With r2SCAN+rVV10, we obtain for Rb2SeBr4Cl2 (I4/mmm) a nearest neighbours (Se–Cl) of 2.42 Å, a nearest neighbours (Se–Br) of 2.58 Å and a nearest neighbours (Rb–Br) of 3.63 Å.
Calculations on CaGa5 (I4/mmm) with r²SCAN yield a nearest neighbours (Ga–Ga) of 2.45 Å and a nearest neighbours (Ca–Ga) of 3.26 Å.
With r2SCAN+rVV10, we obtain for La6Sb3TeSe2 (C2/m) a nearest neighbours (La–Se) of 3.11 Å, a nearest neighbours (La–Sb) of 3.16 Å and a nearest neighbours (La–Te) of 3.22 Å.
With r²SCAN, we obtain for Cu2NiSnSe4 (C2) a nearest neighbours (Ni–Se) of 2.38 Å, a nearest neighbours (Cu–Se) of 2.39 Å and a nearest neighbours (Sn–Se) of 2.60 Å.